Simulation summary

Within DFT (r2SCAN), Ni4Pt5 [I4/mmm, no. 139] is found to have a calculated band-gap energy of 0.00 eV. Within hybrid DFT (HSE06), Hf2Pd2AlBi [I-42d, no. 122] is found to have a calculated band-gap energy of 0.55 eV. Within r2SCAN+rVV10, Tl3Pb2BiSe6 [C2/m] is found to have a calculated band-gap energy of 0.00 eV. Within r2SCAN+rVV10, Ca2BrClF2 [P4mm, no. 99] is found to have a calculated band-gap energy of 5.89 eV.